Calculated properties

| compound | symmetry | case | method | energy difference E − ENM per 6-atom cell [eV] |
|---|---|---|---|---|
| OsAl | Pm-3m | free-standing 0.45 nm diameter [111] nanowire, 6 atoms per repeat, as Al3Os3, in a competing spin state with moments of up to 0.25 μB that sum to 0.46 μB | r²SCAN | -0.007 |